Mg2Ag3In(11-20) in No. 164, d_slab = 9.4 Å
functional: SCAN+rVV10
remark: doubtful
mean density of states in a window of roughly ±0.2 eV centred on E_F: 0.405 states/eV per atom